First-principles data

Ge2SiC [I-42d]; HSE06; energy of formation: 0.41 eV per atom
RhBi3 [Pnma]; r²SCAN+rVV10; energy of formation: -0.13 eV per atom